| Crystal | Symmetry | Theory | Shortest distance from Au to its first shell of neighbours [Å] | Longest distance from Au to its first shell of neighbours [Å] |
|---|---|---|---|---|
| Ag3 Au1 I4 In4 N4 | C2 | PBE | 2.100 | 2.100 |
| Au3 Ir1 Pd2 | C2/m | PBEsol | 2.786 | 2.839 |
| Au1 Cl4 In1 | C2/m | PBE+D3(BJ) | 2.668 | 2.668 |